A (110)-oriented slab of Li-Ir-Ga compound LiIrGa$_{2}$ (ca. 8 Å thick) was studied in r2SCAN+rVV10, where its average DOS within approximately ±0.2 eV of the Fermi level equals 0.380 states/eV per atom.

Within r2SCAN, the B20 nickel monosilicide (001) surface (4.5 Å slab) is found to have an average DOS within approximately ±0.2 eV of the Fermi level of 0.371 states/eV per atom.

The (110) face of Ti-Cu compound TiCu [P4/mmm, #123] (5.6 Å slab) was studied in PBEsol, where its average DOS within approximately ±0.2 eV of the Fermi level equals 1.398 states/eV per atom.

the indium (10-10) surface [P6$_{3}$/mmc, #194] (8.6 Å slab) was studied in PBE+rVV10L, where its average DOS within approximately ±0.2 eV of the Fermi level equals 0.512 states/eV per atom.

Within LDA, a (001) film of WGeSi (about 12 Å thick ({101} on the underlying tetragonal axes)) is found to have an average DOS within approximately ±0.2 eV of the Fermi level of 0.433 states/eV per atom.

Within RPBE, a (001)-oriented slab of zirconium monocarbide (t ≈ 9 Å, outermost Zr atoms replaced with Hf) is found to have an average DOS within approximately ±0.2 eV of the Fermi level of 0.162 states/eV per atom.

Within PBE, the (100) face of indium copper oxide In$_{3}$Cu$_{5}$O$_{4}$ [P2, #3] (9.0 Å slab) is found to have an average DOS within approximately ±0.2 eV of the Fermi level of 0.073 states/eV per atom.

LaCuSbO [P4/nmm, #129] was studied in r2SCAN, where its average DOS within approximately ±0.2 eV of the Fermi level equals 0.302 states/eV per atom.

The (100) face of Pt-Ni compound PtNi$_{2}$ [I4/mmm, #139] (4.0 Å slab) was studied in LDA (remark: doubtful: the cell's symmetry or starting geometry may have kept it from a lower structure), where its average DOS within approximately ±0.2 eV of the Fermi level equals 1.868 states/eV per atom, its spin polarisation of the electronic states near the Fermi level equals -59.02 % and its largest atomic spin magnetic moment equals 0.806 μ_B.

The (10-10) surface of L11 NiCu [R-3m] (6.4 Å film) was studied in r2SCAN, where its average DOS within approximately ±0.2 eV of the Fermi level equals 1.184 states/eV per atom.

The (100) surface of Rh2GeSi [Pmn21] (4.8 Å film) was studied in PBE, where its average DOS within approximately ±0.2 eV of the Fermi level equals 0.783 states/eV per atom.

Within r2SCAN, the titanium hafnium niobium carbide TiHf$_{2}$NbC$_{4}$ [C2/m, #12] is found to have an average DOS within approximately ±0.2 eV of the Fermi level of 0.207 states/eV per atom.

the Ti$_{2}$HfCN$_{2}$ (110) surface [I4/mmm, #139] (4.4 Å slab) was studied in PBE, where its average DOS within approximately ±0.2 eV of the Fermi level equals 0.494 states/eV per atom.

Within PBE, the (110) face of niobium tantalum carbide NbTaC$_{2}$ [P4/mmm, #123] (8.9 Å slab) is found to have an average DOS within approximately ±0.2 eV of the Fermi level of 0.417 states/eV per atom.

Within r2SCAN+rVV10, the (100) surface of CaPd2P2 [I4/mmm] (4.1 Å film) (remark: doubtful) is found to have an average DOS within approximately ±0.2 eV of the Fermi level of 0.180 states/eV per atom.

The (100) face of Ba-Sr compound Ba$_{4}$Sr [I4/m, #87] (10.8 Å slab) was studied in PBEsol, where its average DOS within approximately ±0.2 eV of the Fermi level equals 1.353 states/eV per atom.